DFT results

Calculations on LuAlH6 (space group R-3m) with hybrid DFT (HSE06) yield a calculated E_g (direct) of 3.811 eV. Calculations on Li1 Ni2 Pd2 Pt4 (space group No. 44) with DFT (PBEsol) yield a density of electronic states g(E) within roughly 0.2 eV on either side of the Fermi level of 1.282 states/eV per atom, a spin polarization ratio near the Fermi energy of -18.77 % and a maximum site-projected spin moment of 0.502 Bohr magnetons. Calculations on Cu1 Ga2 Te4 (space group No. 5) with HISS (remark: doubtful: it includes the strain energy of another functional's geometry) yield an energy difference ΔE with respect to the I-42m ordered configuration of 5.632 meV atom⁻¹. With DFT (PBEsol), we obtain for Cr1 Ta3 Zr2 (space group No. 166) (cell parameters taken from Zr2V3Cr) a density of electronic states g(E) within roughly 0.2 eV on either side of the Fermi level of 1.186 states/eV per atom.